Computed values

r2SCAN predicts that orthorhombic ordered Sn<sub>0.5</sub>Ge<sub>0.5</sub>O<sub>2</sub> (Cmmm, #65) (at 300 K) has an a-axis lattice thermal conductivity of a single 100 nm grain of 18 W m-1 K-1, a b-axis κ<sub>ph</sub> within one 100 nm crystallite of 14 W m-1 K-1 and a κ<sub>L</sub> ∥ c (within one 100 nm grain) of 23 W m-1 K-1. r2SCAN predicts that monoclinic yttrium disulfide (C2/m, #12) has an average phonon frequency of the Y atoms of 149 1/cm and an average phonon frequency of the S atoms of 244 1/cm. r2SCAN gives ZnZr(SO4)3 (R3c) (remark: has imaginary modes; without LO-TO splitting) a highest optical phonon frequency at Γ of 1362 1/cm. HSE06 + SOC gives orthorhombic SnAu<sub>2</sub>BaS<sub>4</sub> (I222, #23) an intrinsic Seebeck coefficient at 900 K with DOS scattering of -265 μV/K. r2SCAN+U and HSE06 gives LaNiIrO6 (P312) a static k value of 22.5. r2SCAN + SOC gives holes in the valence band of monoclinic Al<sub>2</sub>Se<sub>5</sub> (C2/m, #12) a maximum power factor per unit relaxation time (PF/τ) at 300 K of 9.6 ×10¹⁰ W/(m K² s), a maximum power factor per unit relaxation time (PF/τ) at 600 K of 22 ×10¹⁰ W/(m K² s) and a maximum power factor per unit relaxation time (PF/τ) at 900 K of 34 ×10¹⁰ W/(m K² s). r2SCAN predicts that trigonal Zn<sub>2</sub>CaN<sub>2</sub> (P-3m1, #164) has a constant-volume specific heat (Cv, 298 K) of 0.522 J/(g K). HSE06 + SOC gives holes in the valence band of barite (barium sulphate) (remark: The holes are so heavy that they may hop rather than move in bands, which the calculation assumes) a maximum power factor per unit relaxation time (PF/τ) at 300 K of 8.8 ×10¹⁰ W/(m K² s), a maximum power factor per unit relaxation time (PF/τ) at 600 K of 11 ×10¹⁰ W/(m K² s) and a maximum power factor per unit relaxation time (PF/τ) at 900 K of 12 ×10¹⁰ W/(m K² s).